First-principles data

## FePd2Zn, film with its surfaces parallel to the (110) planes, about 8 Å thick, with Ga for the outermost Zn
DFT-HSE06 results
electron work function: 4.45 eV

## delta-Pd2Al3 (P-3m1), (11-20) surface, 8.4 Å film
DFT-r2SCAN results
electron work function: 4.77 eV

## HfTi2Ga2 (P4/mbm), (100) facet, 10.8 Å film
WC results
electron work function: 3.97 eV

## YbNiAl (P-62m), (10-10) facet, 5.7 Å film
DFT-PBEsol results
electron work function: 3.01 eV

## InAuZrTe3 (P21/m), (010) facet, 6.1 Å film
DFT-r2SCAN results
electron work function: 4.82 eV

## ZrAuGa (Pnma), (110) facet, 6.9 Å film
r2SCAN+D3(BJ) results
electron work function: 4.11 eV

## LaAg2Si2 (I4/mmm), (100) surface, 6.4 Å film
r2SCAN+D3(BJ)+SOC results
electron work function: 3.93 eV

## Fe2CoNi (Pmmm), (110) surface, 6.1 Å film
DFT-r2SCAN results
electron work function: 4.97 eV

## TaCo (P63/mmc), (10-10) facet, 12.9 Å film
mBEEF results
electron work function: 4.45 eV

## YRuSn3 (I4mm), (100) surface, 7.0 Å film
DFT (LDA) results
remark: doubtful: the cell's symmetry or starting geometry may have kept it from a lower structure
electron work function: 4.44 eV

## ScZrRuGa (P4mm), (110) facet, 11.5 Å film
vdW-DF-cx results
electron work function: 4.23 eV

## HfTi4N5 (I4/mmm), (110) surface, 4.3 Å film
AM05 results
electron work function: 2.08 eV

## InSbSe3, Pb substituting for In in a sheet, 1 in 4
DFT-PBEsol results
remark: doubtful
electron work function: 5.27 eV

## ZrTaRu, (110) film, about 11 Å thick, with Co for the outermost Ru
DFT (LDA) results
electron work function: 3.52 eV

## TaNi (P4/nmm), (001) facet, 5.8 Å film
HISS+SOC results
electron work function: 4.50 eV

## Pt2Zn4AlSi (P-6m2), (11-20) surface, 6.3 Å film
EV93 results
electron work function: 4.20 eV

## Nb3Br8, substitutional W on the Nb site in a sheet, 1 in 9
DFT-r2SCAN results
electron work function: 4.53 eV

## InSn (Pmmn), (001) surface, 6.7 Å film
HISS results
remark: doubtful
electron work function: 4.45 eV

## IrRhAl4 (C2/m), (010) facet, 7.1 Å film
vdW-DF3-opt2 results
electron work function: 4.69 eV

## Hf5CN4 (C2/m), (100) facet, 13.9 Å film
DFT-r2SCAN results
electron work function: 3.94 eV

## HfPd3 (R-3m), (0001) facet, 11.5 Å film
DFT-HSE06 results
electron work function: 4.88 eV

## ScHf2Zr4 (R-3m), (0001) facet, 17.9 Å film
DFT-HSE06 results
electron work function: 4.51 eV

## CaCo2B2N (I4/mmm), (100) facet, 5.1 Å film
HSE12s results
remark: doubtful: this k-mesh is coarse for a metal
electron work function: 3.77 eV

## PdZrWSe6 (Cm), two-dimensional structure, 1 layer
rev-vdW-DF2 results
remark: doubtful
electron work function: 5.57 eV